Relaxed structures from a DFT study of the aqueous cleavage of the Si-N bond of Si(NH2)3-NH2 (a cluster model of silicon nitride) by HF; 4 further explicit waters

They can include metastable forms and fragments. Learned potentials proposed many of the starting structures.

The reactants' complex (1 F, 17 H, 4 N, 4 O and 1 Si atoms, singlet), relaxed in B3LYP-D4 in a continuum of water:
27
pbc="F F F"
N -0.804 0.354 1.344
Si -1.322 0.676 -0.254
N -1.571 2.34 -0.409
N -2.598 -0.312 -0.827
N 0.073 0.103 -1.285
F 0.924 -2.26 -0.502
O -1.589 -3.045 -0.215
O 2.782 -1.711 1.188
O 2.331 1.831 -0.838
O 2.026 0.89 1.699
H -0.685 -0.621 1.621
H -1.274 0.864 2.092
H -2.165 2.723 -1.14
H -0.907 3.028 -0.058
H -2.765 -0.364 -1.834
H 2.299 1.579 0.123
H 0.431 -0.861 -0.994
H -0.173 0.041 -2.28
H -3.495 -0.25 -0.343
H -0.626 -2.828 -0.3
H 0.884 0.758 -1.22
H 2.054 -1.972 0.549
H 2.682 -2.306 1.947
H -2.029 -2.192 -0.418
H 2.119 2.776 -0.859
H 1.047 0.796 1.634
H 2.351 -0.037 1.582

The products' complex (1 F, 17 H, 4 N, 4 O and 1 Si atoms, singlet), relaxed in B3LYP-D4 in a continuum of water:
27
pbc="F F F"
N -0.07 0.846 2.294
Si 0.114 0.295 0.645
N -1.559 -0.808 0.904
N 0.957 -1.203 0.294
N 0.485 2.889 -2.188
F 1.542 1.211 0.426
O 1.104 -1.133 3.945
O -0.715 1.037 -0.595
O 0.631 -2.036 -2.364
O -1.756 -0.567 -2.596
H 0.448 1.688 2.542
H -1.003 0.899 2.702
H -2.379 -0.214 1.06
H -1.509 -1.457 1.696
H 0.631 -2.056 0.747
H 1.97 -1.155 0.39
H -1.768 -1.368 0.072
H -0.219 1.73 -1.139
H -1.479 0.061 -1.889
H 0.705 -0.44 3.35
H 1.559 -1.736 3.338
H -0.156 3.253 -2.897
H 0.846 3.697 -1.676
H 0.563 -3.001 -2.316
H 1.279 2.485 -2.691
H 0.763 -1.74 -1.417
H -0.987 -1.177 -2.637

An intermediate (1 F, 17 H, 4 N, 4 O and 1 Si atoms, singlet), relaxed in B3LYP-D4 in a continuum of water:
27
pbc="F F F"
N 0.827 1.924 -0.404
Si -0.125 0.393 -1.272
N -0.207 1.301 -2.735
N 1.246 -0.627 -0.851
N -1.394 0.526 -0.051
F -0.959 -0.95 -1.999
O 1.324 1.379 2.468
O -1.46 -1.505 1.813
O -1.638 -3.164 -0.458
O 1.303 -1.283 1.866
H 1.729 2.123 -0.849
H 1.024 1.764 0.601
H -0.512 0.867 -3.601
H 0.295 2.168 -2.902
H 1.287 -1.511 -1.357
H 2.17 -0.198 -0.894
H -2.321 0.306 -0.417
H -1.467 1.409 0.454
H 0.285 2.791 -0.461
H 2.205 1.639 2.776
H 1.375 0.397 2.337
H -2.148 -1.307 2.465
H -1.437 -0.716 1.183
H -1.647 -2.717 0.416
H -1.404 -2.44 -1.071
H 1.288 -1.095 0.883
H 0.36 -1.473 2.06

An intermediate (1 F, 17 H, 4 N, 4 O and 1 Si atoms, singlet), relaxed in B3LYP-D4 in a continuum of water:
27
pbc="F F F"
N -1.535 1.18 -0.084
Si -0.606 -0.061 -0.906
N -1.366 -1.367 -1.798
N 1.14 -0.086 -0.704
N -0.755 -1.177 0.76
F -0.447 0.903 -2.317
O 0.497 0.212 3.058
O 2.339 2.246 0.253
O 0.039 2.587 1.77
O 0.662 -3.172 -2.559
H -1.942 1.884 -0.698
H -2.249 0.88 0.579
H -2.011 -1.986 -1.31
H -1.779 -1.103 -2.692
H 1.551 -0.824 -0.134
H 1.651 -0.046 -1.585
H -1.727 -1.371 1.02
H -0.305 -2.091 0.647
H -0.316 -0.728 1.585
H 0.324 1.118 2.694
H -0.018 0.166 3.877
H 3.113 1.961 0.763
H 1.912 1.397 -0.066
H -0.539 2.138 1.092
H 0.913 2.622 1.318
H -0.04 -2.518 -2.287
H 1.494 -2.763 -2.278
